Compound & Case & Method & Remark & Hafnium 4f7/2 core-electron binding energy shift (ΔCEBE) from Hf bonded to 4 Br in gaseous HfBr$_{4}$, after addition of the work function of the surface without adsorbate [eV] \\
\hline
TiN(111), with a full layer of O in the places of the next N, and H on one O in three & Hf atom (bonded to 4 Br, and to O of the surface) of intact adsorbed HfBr4, coverage 1.08 per nm² & PBEsol ΔSCF on r2SCAN+rVV10 geometries & not checked against measurements; an idealized termination; less sure for a transition metal in a compound & -3.46 \\